First-principles data

## LaHfPt (space group P4/nmm)
r²SCAN results
formation energy: -0.9 eV/atom

## TiNbSbO₆ (space group Pna2₁, orthorhombic)
r²SCAN results
formation energy: -2.6 eV/atom

## Ru₃Rh₇ intermetallic (space group C2/m, monoclinic)
r²SCAN results
formation energy: 0.0 eV/atom

## Sn₂O(CN₂) (space group Pccn, orthorhombic)
r²SCAN+rVV10 results
formation energy: -0.4 eV/atom